First-principles data

* InVO$_3$ (space group Pnma, no. 62): PBE density of states N(E) averaged over approximately E$_F$ ± 0.4 eV 0.483 states/eV per atom, spin polarization near the Fermi level 95.10 %, largest on-site spin moment 1.787 Bohr magnetons
* Zn$_4$SnGeSi$_2$N$_8$ (space group P1, no. 1), under biaxial strain of -1% in the (001) plane: PBE longest center-to-vertex distance in the N coordination polyhedron 2.106 Å, strain perpendicular to the (001) plane 0.734 %
* AuInSeTe (space group P3m1, no. 156), at a pressure of 2 GPa: PBE+D3 atomic volume 30 A^3/atom
* InGaAl2O6 (space group R3, No. 146): PBEsol electron effective mass m* 0.29 m₀
* half-Heusler hafnium nickel stannide (space group F$\bar{4}$3m, no. 216), under uniaxial strain of -3% in the [111] direction: PET-MAD-S 1.6 (machine-learned potential) ΔE vs. the undeformed cell 10.10 meV/atom, uniaxial stress (+ tensile, − compressive) -5.896 GPa
* GeSnO$_4$ (space group P2$_1$/c, no. 14), under biaxial strain of +1.6% in the (001) plane: PBE a 5.627 Å, unit-cell edge length b 4.767 Å, c lattice constant 5.526 Å, volumetric mass density 6.230 g/cm³, average distance from each atom to its closest neighbor 1.936 Å, shortest Sn–neighbor distance in the first coordination shell 2.053 Å
* BiSbTe$_3$, freestanding sheet, isotropic in-plane strain of +3%: PET-OMAD-S+D3(BJ) (machine-learned potential) ΔE vs. the undeformed cell 9.677 meV/atom, avg. in-plane σ$_{2D}$ (tension > 0) 1.590 N/m
* MgCo$_3$Al$_8$O$_{16}$ (space group P$\bar{4}$m2, no. 115): PBE+U largest on-site spin moment 2.700 Bohr magnetons
* rock-salt indium(III) nitride: LDA (remark: doubtful) density of states N(E) averaged over approximately E$_F$ ± 0.2 eV 0.032 states/eV per atom
* Ba$_2$RuNbO$_6$ (space group P4/mmm, no. 123), at a pressure of 1.5 GPa: PBEsol a 5.682 Å, c lattice constant 4.001 Å, volumetric mass density 7.259 g/cm³, average distance from each atom to its closest neighbor 2.153 Å, average distance from the Ba site to its 12 nearest neighbors 2.837 Å
* LaBiAl$_2$O$_6$ (space group I$\bar{4}$2m, no. 121): PBEsol atomic volume 11 A^3/atom
* Mg$_3$Al$_2$N$_4$ (space group C2/c, no. 15), under uniaxial strain of +3% in the [001] direction, other dimensions fixed: PBE0 theoretical bandgap energy 4.4 eV